1. TiN in Fm-3m, in tension along [110], other stresses relaxed: RPBE (remark: past the first instability in r2SCAN) true tensile stress (at 15% tensile strain) 40.2 GPa, true tensile stress (at 17.5% tensile strain) 42.9 GPa, true tensile stress (at 20% tensile strain) 44.9 GPa, true tensile stress (at 22.5% tensile strain) 46.0 GPa, true tensile stress (at 25% tensile strain) 46.8 GPa, true tensile stress (at 27.5% tensile strain) 47.5 GPa
2. gas-phase reaction GaMe3 + H2O → GaMe2(OH) + CH4: CCSD(T)//PBE0-D3(BJ) (remark: not checked against measurements) reaction enthalpy at 298 K -85.5 kJ/mol